First-principles data

compound & case & functional & remark & ε(+2/+1) − E_VBM, Si [eV] \\
\hline
V_O near the SiO2/Si(110) interface & 4.7 Å from interface 2 in a-SiO2, coordinated by 2 Si & TASK & one site in one model; a metastable level in HSE06; the same calculation in HSE06 missed its lab check & 0.25 \\